DFT results

Within VASP (PBE), Pd on Pd(100), at 450 K and 0.2 ML/s is found to have a terrace migration energy E<sub>m</sub> of 0.737 eV, a log10(island count per cm2) of 12.50, an exposed seed fraction at a nominal coverage of 1 ML of 30.2 % and a share of atoms swapped into the seed layer of 0.0 %.